Task: estimate the r²SCAN result for LiCu2F6 [P42/mnm].
Answer: bulk over shear modulus 2.76, longitudinal sound speed 5.45 km/s, transverse sound speed 2.70 km/s, mean sound speed 3.03 km/s, Debye temperature 411 K and minimum lattice thermal conductivity 1.3 W/(m K)

Task: estimate the r²SCAN result for orthorhombic Cr3Mo5 [Cmmm, orthorhombic].
Answer: unscreened plasma energy of free electrons 6.12 eV, least unscreened plasma energy over polarisations 5.88 eV, lowest plasmon 11.00 eV, sunlight absorbed by an opaque piece 36 %, daylight through a 10 nm film 13 % and width of hyperbolic range 0.00 eV

Q: What does r²SCAN give for tetragonal LuNa5O16W4 [I41/a, tetragonal]?
A: The electron effective mass is 4.10 m_e.

Task: estimate the HSE06 result for Rb3TlMn2Cl9 [P-3m1].
Answer: calculated least direct gap 0.64 eV